Simulation summary

Calculations on Si(CH3)2(N(C(CH3)(NCH(CH3)2))(CH(CH3)2)) adsorbed on Co(0001) with rev-vdW-DF2 yield a shortest N–Co bond length between adsorbate and surface of 2.03 Å, a shortest Si–Co bond length between adsorbate and surface of 2.29 Å, a largest C-C bond length inside the adsorbate of 1.53 Å, a length of the longest C-N bond within the adsorbed species of 1.53 Å, a N–Si bond length in the adsorbate of 1.89 Å and a length of the longest Si-C bond within the adsorbed species of 1.91 Å.